r2SCAN+rVV10 run on NiIrY2 (#225), neutral iridium vacancy, 32-atom supercell, referenced to the pure elements finished: formation energy = 1.95 eV
r2SCAN run on AlV6Ge (#200), neutral vanadium antisite on the germanium site, 32-atom supercell, referenced to the pure elements finished: formation energy = 1.30 eV
PBEsol run on LuCu2Si2 (I4/mmm), neutral Cu-on-Si antisite, 25-atom cell, from the pure elements finished: formation energy = 1.15 eV
r2SCAN+SOC run on NbTa2VC4 (#119), neutral vanadium antisite on the tantalum site (site 1 of 2), 32-atom supercell, referenced to the pure elements finished: formation energy = 0.42 eV
r2SCAN run on MnAg3P2O8 (#2), neutral oxygen vacancy (site 4 of 4), 42-atom supercell, referenced to the pure elements finished: formation energy = 3.94 eV
PET-MAD-S 1.6 (machine-learned potential) run on Al4PdIr3La2 (#115), neutral native aluminum interstitial, 40-atom supercell, referenced to the pure elements finished: formation energy = 1.90 eV
r2SCAN run on AuPt9Rh2 (#123), neutral gold antisite on the platinum site (site 3 of 4), 24-atom supercell, referenced to the pure elements finished: formation energy = 0.41 eV
WC run on Al3Ga4AsSb6 (#1), neutral gallium vacancy (site 4 of 4), 42-atom supercell, referenced to the pure elements (remark: doubtful: it includes the strain energy of another functional's geometry) finished: formation energy = 2.15 eV